First-principles data

monoclinic selenium (C2/m, No. 12) | DFT (PBE) | Fermi velocity averaged over the Fermi surface 5.563 10⁵ m/s
NiAs-type nickel(II) sulfide, +2.4% biaxial strain in the (11-20) plane | DFT (PBEsol) | out-of-plane strain ε_⊥ for the (11-20) orientation -3.057 %